compound; symmetry; system; theory; remark; surface formation energy [J/m^2]; experiment
Mg5Ga2 (pentamagnesium digallide); C2/c; (001) slab, 4.5 Å thin film; HSE; doubtful: it includes the strain energy of another functional's geometry; 0.73; -
chalcopyrite-ordered InGaAs2; -; (110) slab, 6.2 Å thin film; r2SCAN+SOC; doubtful: it includes the strain energy of another functional's geometry; 0.67; -
Ag5Cu4; P-3m1; (10-10) surface, 9.6 Å film; r²SCAN; -; 1.02; -
LiBaGaP2; C2/m; (100) surface, 10.8 Å film; PET-OMat-S (machine-learned potential); -; 0.76; -
Ba2RhNi; R3m; (11-20) surface, 8.5 Å film; GGA-PBEsol; -; 0.72; -
Hg2ZnS3; Cmc21; (010) slab, 10.5 Å thin film; Stillinger-Weber (force field); -; 0.71; -
MgCdZnS3; P63mc; (10-10) slab, 6.9 Å thin film; PET-OMAD-S (machine-learned potential); -; 0.70; -
CaLa2Ni2; Cmmm; (100) surface, 6.2 Å film; HISS; doubtful: it includes the strain energy of another functional's geometry; 0.81; -
InP (indium(III) phosphide); P42/mnm; (001) slab, 10.4 Å thin film; HSE; -; 0.66; InP (F-43m): surface energy 0.86 J/m² ((110) face, fracture surface energy)
UAuSn; P63/mmc; (11-20) slab, 10.0 Å thin film; LDA; doubtful: it includes the strain energy of another functional's geometry; 1.18; -
RuGa2; Fddd; (001) slab, 10.8 Å thin film; LDA; doubtful: it includes the strain energy of another functional's geometry; 2.10; -
In3Ga2PAs4; Cm; (010) surface, 6.2 Å film; r²SCAN; -; 0.67; -
WSTe; F-43m; (001) slab, 15.2 Å thin film; LDA; doubtful: it includes the strain energy of another functional's geometry; 0.69; -
NiAu5Cu6; Cmmm; (010) slab, 17.5 Å thin film; HISS; doubtful: it includes the strain energy of another functional's geometry; 1.21; -
MoPd7; I4/mmm; (100) slab, 7.8 Å thin film; SevenNet-l3i5 (machine-learned potential); -; 1.31; -
Pt3Zn2; P4/mmm; (110) surface, 4.0 Å film; r²SCAN; -; 1.84; -
MgLa2Co2; Immm; (010) slab, 8.6 Å thin film; AM05; doubtful: it includes the strain energy of another functional's geometry; 1.17; -
ZrAgAl; P-6m2; (11-20) slab, 6.7 Å thin film; SevenNet-0 (machine-learned potential); -; 1.35; -
Y4AgIn; P4/mmm; (110) slab, 7.5 Å thin film; GGA-PBEsol; -; 0.99; -
ScZr4N5; I4/m; (110) slab, 20.3 Å thin film; HSE; doubtful: it includes the strain energy of another functional's geometry; 2.30; -
Sc6Sn2O; Fm-3m; (111) slab, 5.1 Å thin film; r²SCAN; -; 1.18; -
Sc4Ir2Rh; R-3m; (0001) surface, 21.9 Å film; optB88-vdW; doubtful: it includes the strain energy of another functional's geometry; 1.35; -
Mg8Ag2In; Imm2; (010) surface, 21.3 Å film; GGA-PBEsol; -; 0.78; -
InAlAsSb; Pmn21; (100) slab, 10.8 Å thin film; SG4; doubtful: it includes the strain energy of another functional's geometry; 0.49; -
SrMg2Ag; Cmcm; (001) surface, 12.6 Å film; GGA-PBEsol; -; 0.81; -
NiHfAs2; Pnma; (001) slab, 19.4 Å thin film; HSE; doubtful: it includes the strain energy of another functional's geometry; 1.29; -
SrCo4Ge6; I-42m; (001) surface, 12.8 Å film; GGA-PBEsol; -; 1.28; -
Ti5Ge; Cmmm; (100) slab, 3.9 Å thin film; HISS; doubtful: it includes the strain energy of another functional's geometry; 1.84; -
Rb2VCl4Br2; I4/mmm; (101) slab, 11.5 Å thin film; r2SCAN+D3(BJ)-ATM; -; 0.11; -
TaW4Mo4; I4/mmm; (100) slab, 18.9 Å thin film; EAM (force field); -; 2.55; -
SrMg2PtSi; I4mm; (100) slab, 6.6 Å thin film; SCAN+rVV10; doubtful: it includes the strain energy of another functional's geometry; 1.23; -
double perovskite calcium magnesium tungstate; -; (010) slab, 11.1 Å thin film; CHGNet 0.3.0 (machine-learned potential); -; 1.14; -